When the etch step (*Ge)(*Si)(*SiCl)SiCl + HCl(g) → (*Ge)(*Si)SiCl2 + *SiHCl (HCl breaking the Si-Si dimer bond; Ge in place of one of the site's Si neighbours) on Si(100) 2×1 with both atoms of every dimer bearing one Cl (periodic surface cell, 1.18 nm² in area) is calculated with transition-state theory on HSE06-D3(BJ)//r2SCAN+rVV10 (remark: r2SCAN+rVV10 missed its lab check on barriers; a lower path may exist), the log10 of the rate of crossing the barrier in s⁻¹ (from the gas at 1 Torr, per free site, 25 °C) is -25.4, the log10 of the rate of crossing the barrier in s⁻¹ (from the gas at 1 Torr, per free site, 250 °C) is -13.4, the log10 of the rate of crossing the barrier in s⁻¹ (from the gas at 1 Torr, per free site, 600 °C) is -6.9, the log10 of the rate constant of crossing the barrier in s⁻¹ (from the adsorbed state, 25 °C) is -19.4 and the log10 of the rate constant of crossing the barrier in s⁻¹ (from the adsorbed state, 250 °C) is -6.6.